{"formula": "Nb4MnFe3", "sg": "Im-3m, #229", "xc": "HSE06", "remark": "doubtful: it includes the strain energy of another functional's geometry", "energy of mixing from NbMn and NbFe in the Pm-3m structure [meV/atom]": -17.28}